Zn2GeSiN4 (P21), +4.5% shear strain between [001] and [010] by GGA-PBE -> electron effective mass 0.27 m_e
Mo₄SSe₇ (Pm, no. 6), biaxially strained by -1.5% in the (001) plane by DFT-LDA (remark: doubtful) -> electron effective mass 0.51 m_e
In₂Ga₄P₃As₃ (P3m1, no. 156) by LAK -> electron effective mass 0.20 m_e
Be₄I₅Br₃ (P1, no. 1), under an applied pressure of 1.5 GPa by DFT-LDA -> electron effective mass 0.42 m_e
SnGe3Se2S2 (Pm) by rev-vdW-DF2 -> electron effective mass 0.23 m_e
HfZrSn2Se8 (C2) by GGA-PBEsol -> electron effective mass 0.63 m_e
LiNbO3 (C2/m), +0.8% uniaxial strain along [100] by GGA-PBE (remark: doubtful) -> electron effective mass 2.41 m_e
Mg₂GeSiN₄ (Pc, no. 7), +1.5% [100]/[010] shear strain by DFT-LDA -> electron effective mass 0.31 m_e
SnSiO₄ (F4̄3m, no. 216) by GGA-PBEsol -> electron effective mass 0.47 m_e
Cd3Zn2S3Se2 (Cm), +2.25% uniaxial strain along [001] by r²SCAN -> electron effective mass 0.14 m_e
W₃MoSe₈ (Pmm2, no. 25) by rev-vdW-DF2 (remark: doubtful) -> electron effective mass 0.75 m_e
Ca₂ZrTiO₆ (P4mm, no. 99) by GGA-PBEsol (remark: doubtful) -> electron effective mass 0.71 m_e
Sc₂InAlN₄ (Pmmm, no. 47), under an applied pressure of 10 GPa by GGA-PBEsol -> electron effective mass 0.26 m_e
Ca₃SiTe (P6̄m2, no. 187) by r²SCAN -> electron effective mass 0.35 m_e
Al₄P₃As (R3m, no. 160), +4.5% [11̄00]/[0001] shear strain by r²SCAN+D3(BJ) -> electron effective mass 0.33 m_e
w-boron nitride, +2.4% [11̄00] uniaxial strain, lateral dimensions fixed by GLLB-SC -> electron effective mass 0.43 m_e